Simulation summary

Compound & Symmetry & Case & Method & Remark & Effective mass of electrons [m0] \\
\hline
monoclinic ordered ScGa$_{0.5}$Al$_{0.5}$O$_3$ & Cm & - & DFT (PBEsol) & - & 0.53 \\
rhombohedral BiInSe$_2$Te & R3m & - & PBE+D3(BJ) & doubtful & 0.19 \\
orthorhombic ordered In$_{0.5}$Ga$_{0.5}$Se$_{0.25}$Te$_{0.75}$ & Fmm2 & +3% biaxial strain parallel to (100) & r²SCAN+rVV10 & - & 0.21 \\
SiGe5N8 & R-3m & - & DFT (PBE) & - & 0.19 \\
monoclinic ordered Na$_{0.5}$Li$_{0.5}$AgIn$_2$S$_4$ & C2 & under biaxial strain of +4.5% in the (001) plane, other dimensions fixed & DFT (r2SCAN) & - & 0.21 \\
tetragonal Na$_2$La$_2$Zr$_3$O$_{10}$ & I4/mmm & 2 GPa & r²SCAN+rVV10 & - & 0.62 \\
In2Ga3AlN6 & Cm & - & SCAN & - & 0.15 \\
Pb4CdSnTe6 & P-3m1 & - & DFT-LDA & doubtful & 0.13 \\